Calculated properties

InGa4AlAs6 (Pm), neutral Ga-on-Al antisite, 48-atom cell, from the pure elements
functional: PBEsol
energy of formation: 0.2 eV